We ran TASK on wurtzite ZnTe (+1.5% (11-20) biaxial strain) and found that its mean electron mass is 0.15 electron masses. Experiment gives unstrained ZnTe (F-43m) an electron mass of 0.12 m_e (weighted average over directions).